| Crystal | Symmetry | System | Method | Remark | Result |
|---|---|---|---|---|---|
| NbAl3 | Pm-3m | - | DFT (r2SCAN) | - | DOS near E$_F$ (about ±0.2 eV) 0.499 states/eV per atom; average v$_F$ 5.589 10⁵ m/s; polycrystalline shear modulus in the Voigt-Reuss-Hill approximation 78.09 GPa; Young's modulus (Voigt–Reuss–Hill average) 196.2 GPa; elastic tensor component C$_{11}$ 199.6 GPa; elastic tensor component C$_{12}$ 101.3 GPa |
| Sn1 Zr3 | Pmmn, orthorhombic | - | optB86b-vdW | - | DOS near E$_F$ (about ±0.2 eV) 0.866 states/eV per atom |
| Ni2 Si2 Y1 | I4/mmm, tetragonal | - | hybrid DFT (HSE06) | - | DOS near E$_F$ (about ±0.2 eV) 0.413 states/eV per atom |
| In2 Ni3 Te2 | R$\bar{3}$m, rhombohedral | - | AM05 | - | DOS near E$_F$ (about ±0.2 eV) 0.526 states/eV per atom |
| Sb1 Se1 Y2 | R$\bar{3}$m, rhombohedral | on the lattice of Sc2SbSe | hybrid DFT (HSE06) | - | DOS near E$_F$ (about ±0.2 eV) 0.290 states/eV per atom; average v$_F$ 8.007 10⁵ m/s |
| Ga1 Si3 Sr2 | Pmm2, orthorhombic | - | HISS+SOC | - | DOS near E$_F$ (about ±0.2 eV) 0.328 states/eV per atom |
| N1 Ru2 Zr1 | Cmmm, orthorhombic | - | HISS | - | DOS near E$_F$ (about ±0.2 eV) 0.490 states/eV per atom |
| Rb | I4/mmm, tetragonal | - | MS2 | - | DOS near E$_F$ (about ±0.2 eV) 0.883 states/eV per atom; average v$_F$ 7.659 10⁵ m/s |
| rock-salt TiC | Fm$\bar{3}$m, cubic | +1.5% uniaxial strain along [110] | DFT (PBEsol) | - | DOS near E$_F$ (about ±0.2 eV) 0.151 states/eV per atom; average v$_F$ 5.516 10⁵ m/s; strain energy per atom 2.837 meV per atom; σ$_{uniaxial}$ (tensile > 0) 6.361 GPa |
| Ba2CuO3 | Immm | -0.75% biaxial strain in the (001) plane | DFT (PBEsol) | - | DOS near E$_F$ (about ±0.2 eV) 0.116 states/eV per atom; strain energy per atom 0.935 meV per atom; mean biaxial stress (tension positive) -1.219 GPa |
| Au1 Ge1 Sc1 | P6$_3$mc, hexagonal | - | rev-vdW-DF2 | - | DOS near E$_F$ (about ±0.2 eV) 0.324 states/eV per atom |
| ScPtGa | P63/mmc | - | r²SCAN+SOC | - | DOS near E$_F$ (about ±0.2 eV) 0.374 states/eV per atom |
| 1T-TaS$_2$ | - | - | r²SCAN+D3(BJ) | - | DOS near E$_F$ (about ±0.2 eV) 0.511 states/eV per atom; average v$_F$ 5.251 10⁵ m/s |
| Ag1 Pd2 Sr2 | Immm, orthorhombic | +2.25% shear strain between [010] and [100] | DFT (PBEsol) | - | DOS near E$_F$ (about ±0.2 eV) 0.336 states/eV per atom; strain energy per atom 1.409 meV per atom; shear stress 0.834 GPa |
| Au1 C2 Sn1 V4 | P$\bar{6}$m2, hexagonal | - | r²SCAN+SOC | - | DOS near E$_F$ (about ±0.2 eV) 0.648 states/eV per atom |
| Ba1 Ga2 Mg4 Si1 | P4/mmm, tetragonal | - | hybrid DFT (HSE06) | - | DOS near E$_F$ (about ±0.2 eV) 0.292 states/eV per atom |
| Ag1 Co2 Zr2 | Immm, orthorhombic | +1.5% biaxial strain in the (001) plane | TM | - | DOS near E$_F$ (about ±0.2 eV) 0.674 states/eV per atom; spin polarization near E$_F$ 4.90 %; maximum spin magnetic moment on a single atom 0.632 Bohr magnetons |
| Ag1 Au1 Ca1 Mg1 Zn1 | C222$_1$, orthorhombic | - | hybrid DFT (HSE06) | - | DOS near E$_F$ (about ±0.2 eV) 0.405 states/eV per atom |
| In1 Mn1 | P6/mmm, hexagonal | - | optB86b-vdW | - | DOS near E$_F$ (about ±0.2 eV) 1.224 states/eV per atom; spin polarization near E$_F$ -56.56 %; maximum spin magnetic moment on a single atom 3.106 Bohr magnetons |
| C2 Ge2 Mn3 Ta1 | P3m1, trigonal | - | hybrid DFT (HSE06) | - | DOS near E$_F$ (about ±0.2 eV) 0.278 states/eV per atom; spin polarization near E$_F$ 17.35 %; maximum spin magnetic moment on a single atom 3.798 Bohr magnetons |
| MnFeF6 | R-3 | - | DFT (PBEsol) | not the ground state | DOS near E$_F$ (about ±0.2 eV) 0.714 states/eV per atom; spin polarization near E$_F$ -34.86 %; polycrystalline shear modulus in the Voigt-Reuss-Hill approximation 24.75 GPa; Young's modulus (Voigt–Reuss–Hill average) 46.08 GPa; elastic tensor component C$_{11}$ 49.34 GPa; elastic tensor component C$_{12}$ -28.04 GPa |
| Sc2CrAuC | P4/mmm | at 4 GPa | AM05 | - | DOS near E$_F$ (about ±0.2 eV) 0.662 states/eV per atom; spin polarization near E$_F$ 5.56 % |
| Ni1 Pd1 Pt8 | P4/m, tetragonal | +0.8% biaxial strain in the (001) plane | DFT (r2SCAN) | doubtful: the run may have ended in a false, metastable or unconverged electronic or spin state | DOS near E$_F$ (about ±0.2 eV) 1.359 states/eV per atom; spin polarization near E$_F$ -23.09 %; maximum spin magnetic moment on a single atom 1.073 Bohr magnetons; strain energy per atom 1.379 meV per atom |
| Ce1 Fe1 Ge3 | I4mm, tetragonal | +2% uniaxial strain along [001], other dimensions held | DFT (PBEsol) | doubtful: the average over energy may be far from the value at the Fermi level itself, and can even change the other way | DOS near E$_F$ (about ±0.2 eV) 1.141 states/eV per atom |
| Ca1 Ga1 La1 Mg1 | F$\bar{4}$3m, cubic | - | vdW-DF-C09 | - | DOS near E$_F$ (about ±0.2 eV) 0.560 states/eV per atom; average v$_F$ 3.628 10⁵ m/s |
| hexagonal Sb2Te | P-3m1 | - | HSE06+D3(BJ) | - | DOS near E$_F$ (about ±0.2 eV) 0.073 states/eV per atom |
| NbMoS3Se | P3m1 | - | GFN1-xTB (tight binding) | doubtful: it relaxed to a cell whose proportions differ from the given one's by over 8% | DOS near E$_F$ (about ±0.2 eV) 0.788 states/eV per atom |
| Ge1 Ir1 Si1 | Pmn2$_1$, orthorhombic | - | DFT (r2SCAN) | - | DOS near E$_F$ (about ±0.2 eV) 0.317 states/eV per atom |
| Sc2SnAs | R-3m | - | DFT (PBEsol) | - | DOS near E$_F$ (about ±0.2 eV) 0.371 states/eV per atom; average v$_F$ 5.073 10⁵ m/s; polycrystalline shear modulus in the Voigt-Reuss-Hill approximation 37.78 GPa; Young's modulus (Voigt–Reuss–Hill average) 97.42 GPa; elastic tensor component C$_{11}$ 122.0 GPa; elastic tensor component C$_{12}$ 43.74 GPa |
| Cu1 Ga1 Ir1 Pd1 | F$\bar{4}$3m, cubic | - | MS2 | - | DOS near E$_F$ (about ±0.2 eV) 0.359 states/eV per atom; average v$_F$ 5.567 10⁵ m/s |
| Co1 Ru1 Ta1 | P6$_3$/mmc, hexagonal | - | hybrid DFT (HSE06) | - | DOS near E$_F$ (about ±0.2 eV) 0.365 states/eV per atom |
| Ba2 P1 | Fm$\bar{3}$m, cubic | - | r²SCAN-L | - | DOS near E$_F$ (about ±0.2 eV) 0.655 states/eV per atom; average v$_F$ 3.722 10⁵ m/s |